| Crystal | Space group | Theory | Cell volume per atom [Å^3/atom] |
|---|---|---|---|
| Mo4Ru6CoNi | Cm, monoclinic | r2SCAN meta-GGA | 13.7 |